Simulation summary

Compound, Space group, Case, Method, Remark, Result
amorphous oxide with a metal composition of In:Ga:Zn = 5:1:6, -, "Zn atom (bonded to 4 O at 1.88 to 2.08 Å), no defects, quench #5", LAK on r2SCAN geometries, such values missed their lab check; a learned potential made the glass, quadrupole coupling C_Q of ⁶⁷Zn -21.8 MHz
an extra Na atom in amorphous TiB2, -, "relaxed from the largest voids, mean over sites", r2SCAN, a learned potential made the glass, Bader charge of Na (at the easiest hop's saddle) 0.71 e; Bader volume of Na (at the easiest hop's saddle) 6.3 Å³; magnetic moment of Na (at the easiest hop's saddle) 0 μB; distance from Na to its nearest atom (at the easiest hop's saddle) 2.16 Å
amorphous oxide of Ga and Zn in the atomic ratio 1:5, -, "Ga atom (bonded to 4 O; 3.63 Å from the defect) at an O vacancy (charge +2; the missing O was bonded to 2 Ga and 1 Zn; nearest metals Ga at 2.1 Å, Zn at 2.6 Å, Zn at 3.0 Å, Ga at 3.3 Å and Zn at 3.4 Å)", HSE06 on r2SCAN geometries, such values missed their lab check; a learned potential made the glass, quadrupole coupling C_Q of ⁷¹Ga -15.4 MHz
silicon (Si), No. 227, "gallium on the silicon site at the undissociated 60° dislocation, Burgers vector 1/2⟨110⟩, line along ⟨110⟩, glide plane (111), core structure: glide set, with a 5/7 ring and its core atoms paired along the line, one defect per 15.4 Å of line", HSE06 on r2SCAN geometries, not checked against measurements, "most stable charge state (at the core, Fermi level at mid-gap) -1 e; most stable charge state (in the bulk, Fermi level at mid-gap) -1 e"
4H-silicon carbide, -, "Pt-for-Si substitution, 4H polytype, charge -2, spin 1, on the hexagonal site of Si, about C3v symmetry, nucleus: C with 3 Si at 1.82 to 1.83 Å and 1 Pt at 2.09 Å, 2.09 Å from the atom with the most spin, mean of 3 alike", HSE06, the ground state is unsure, isotropic ¹³C hyperfine coupling a 12.4 MHz; axial ¹³C hyperfine coupling b (A∥ = a + 2b) 8.03 MHz; net spin on the atom (in its Voronoi cell) 0.205 electrons; net s spin on the atom (in its PAW sphere) 0.007 electrons; net p spin on the atom (in its PAW sphere) 0.100 electrons
additional manganese atom in the amorphous Al2O3 matrix, -, "q = +1, EF = Eg/2 above the VBM, average of the lowest-energy sites of all cells", DD-PBE0 on r2SCAN geometries, not checked against measurements; a learned potential made the glass; charge or spin leaves the guest in some cells; an electronic state is unsure, solution energy (against a free Mn atom) -1.75 eV
HfSiO4, I41/amd, "N on O's site next to P on Si's site, charge +1, spin 1/2, about Cs symmetry, nucleus: P with 3 O at 1.54 Å and 1 N at 1.63 Å, part of the defect, 1.63 Å from the atom with the most spin", HSE06, -, net spin on the atom (in its Voronoi cell) 0.014 electrons; net s spin on the atom (in its PAW sphere) -0.004 electrons; net p spin on the atom (in its PAW sphere) -0.009 electrons; net d spin on the atom (in its PAW sphere) 0.016 electrons
monoclinic (P21/c) HfO2 with Ba on 6.25% of the cation sites and W on 6.25% of the cation sites, -, "stress-free, one quasi-random Hf28Ba2W2O64 cell", r2SCAN+rVV10, -, mean Bader charge of Ba 1.55 e; mean Bader charge of Hf 2.72 e; mean Bader charge of W 3.15 e; mean Bader charge of O -1.34 e
amorphous InGaZnO4 of low density (4.75 g/cm³), -, "In atom (bonded to 5 O; 2.63 Å from the defect) at an O vacancy (charge +2; the missing O was bonded to 1 In, 1 Ga and 2 Zn; nearest metals Zn at 1.9 Å, Ga at 2.2 Å, In at 2.6 Å, Zn at 2.7 Å and Zn at 3.0 Å)", HSE06 on r2SCAN geometries, "such values missed their lab check, which had only other elements; a learned potential made the glass; includes a lasting rearrangement of the glass", quadrupole coupling C_Q of ¹¹⁵In 252 MHz
"monolayer of MoS2, then modified (S replaced by 2 O: 2.9 per nm²)", -, "recoil ejection of SO2 from the surface, kick along the outward normal to the group SO2 as a whole with ligands that it shared with its neighbours, which has 1 S-O and 1 O-Mo bonds to the surface and whose S lies 0.87 Å below the highest atom, 1.40 nm² cell at 0 K", r2SCAN, on a coarse k-mesh that may miss the band edges, calculated band gap of the slab (before the kick) 0.48 eV
α-beryllium oxide, -, "K_i migration, path: the lowest for long-range travel within one plane, charge +1", r2SCAN, a rival form or path lies close; not checked against measurements, migration barrier at a hydrostatic volume change of -1.5% 1.142 eV; migration barrier at a hydrostatic volume change of +1.5% 1.134 eV; migration barrier at -2% biaxial strain in the (001) plane 0.636 eV; migration barrier at +2% biaxial strain in the (001) plane 1.586 eV; migration barrier at -1% strain under uniaxial stress along [100] in the most favourable orientation 1.038 eV; migration barrier at +1% strain under uniaxial stress along [100] in the most favourable orientation 1.224 eV
"hydroxylated ZrO2 (monoclinic) (-111), 4.5 bridging OH/nm^2", -, "reaction (O)2Zr(NEtMe)2* + H2O → (O)2Zr(NEtMe)(OH)* + HNEtMe (co-reactant's ligand exchange; following O-H* + Zr(NEtMe)4 → O-Zr(NEtMe)3* + HNEtMe and then O-H* + O-Zr(NEtMe)3* → (O)2Zr(NEtMe)2* + HNEtMe; the grafted Zr is bonded to four O of the surface), in-plane supercell area 1.33 nm²", RPBE//r2SCAN+rVV10, r2SCAN+rVV10 missed its lab check on barriers; the reference surface relaxed to a lower form, activation barrier (largest rise from a minimum to a saddle) 0.35 eV